DFT results

We ran PBEsol on a substitutional Ca impurity at the Ti site (6-fold site) in epsilon-TiO (1 of 18 replaced) and found that its substitution energy E_sub is 0.7 eV.
When a neutral Si-site vacancy (site 5 of 7) in orthorhombic Si15C (Cmm2) (32 atoms/cell) is calculated with r2SCAN (remark: doubtful: a label or description may not fit the structure that was computed), the mean radial displacement of the defect's first coordination shell (positive outward) is -0.529 Å and the largest host-atom relaxation distance is 1.898 Å.
When a (100) slab of tetragonal Pb4CdS3Se2 (I4mm) (8.4-Å-thick slab) is calculated with HSE06, the theoretical E_gap is 1.9 eV.
When a neutral La-site vacancy (12-fold site) in tetragonal La5Pd2Au (I4/mcm) (32 atoms/cell) is calculated with r2SCAN+SOC, the density of electronic states g(E) within roughly 0.4 eV on either side of the Fermi level is 1.077 states/eV per atom.
When a substitutional Zr impurity at the Bi site in a sheet of MgBi2Te4 (1 of 8 replaced) is calculated with r2SCAN+rVV10, the maximum local spin moment is 0.415 Bohr magnetons.
We ran PBEsol on C substituting for S (4-fold site) in AgAlS2 (P3m1) (1 in 18) and found that its substitution energy E_sub is 5.8 eV.
When monoclinic AgCuGa2Se2Te2 (C2) is calculated with r2SCAN+D3(BJ)-ATM, the theoretical widest gap in the density of states around EF is 0.628 eV and the theoretical ε(lowest unoccupied) − ε(highest occupied) is 0.628 eV.
When a (10-10) slab of trigonal La2Pd6Zn (P-3m1) (9.9-Å-thick slab) is calculated with rev-vdW-DF2 (remark: doubtful: it includes the strain energy of another functional's geometry), the E_surf is 1.5 J/m^2.
When triclinic In2Ga7BN10 (P1) is calculated with PET-OMat-S (machine-learned potential), the transverse sound velocity vt of the polycrystalline aggregate is 3.985 km/s and the Debye temperature derived from elastic moduli is 578.8 K.
When a substitutional Si impurity at the B site in rhombohedral Be2BO3F (R-3c) (1 of 6 replaced) is calculated with HISS, the theoretical widest gap in the density of states around EF is 3.986 eV, the theoretical ε(lowest unoccupied) − ε(highest occupied) is 3.986 eV, the total spin moment ms of the cell is 1 Bohr magnetons and the maximum local spin moment is 0.135 Bohr magnetons.
When a neutral In-site vacancy (site 3 of 4) in trigonal In2AlN3 (P3m1) (36 atoms/cell) is calculated with revTPSS (remark: doubtful: the moment doesn't fit the electron count, so bands are partly filled on this k-mesh), the theoretical ε(lowest unoccupied) − ε(highest occupied) is 0.000 eV.
We ran r2SCAN on monoclinic K2Y4Cu4Se9 (C2/m) and found that its theoretical widest gap in the density of states around EF is 0.955 eV and its theoretical ε(lowest unoccupied) − ε(highest occupied) is 0.955 eV.
When a (0001) slab of hexagonal IrZn2Ge (P6_3/mmc) (16.4-Å-thick slab) is calculated with PBEsol, the E_surf is 1.2 J/m^2.
We ran PBEsol on a (001) slab of monoclinic VNbO4 (C2/m) (6.2-Å-thick slab) and found that its density of electronic states g(E) within roughly 0.2 eV on either side of the Fermi level is 0.589 states/eV per atom, its degree of spin polarisation around EF is 96.71 % and its maximum local spin moment is 1.407 Bohr magnetons.
We ran MACE-MPA-0 (machine-learned potential) on the (010) surface of InGa3N2Sb2 (Cm) (3.8 Å film) and found that its E_surf is 0.2 J/m^2.
We ran PBEsol on Hf2Rh2Au (P4/mbm) and found that its single-crystal elastic constant C44 is 68.63 GPa, its ν_VRH is 0.387, its longitudinal sound speed in the polycrystalline material is 4.056 km/s, its transverse sound velocity vt of the polycrystalline aggregate is 1.740 km/s and its Debye temperature derived from elastic moduli is 226.4 K.